Computed values

Within DD-r2SCANH with spin-orbit coupling, Be3ZnTe4 in P-43m is found to have a difference between the lowest direct and fundamental band gaps (E_dir − Eg) in DD-r2SCANH of 0.00 eV.

Within HSE06, NiZnO3 in R-3 is found to have a calculated electronic band gap of 2.59 eV.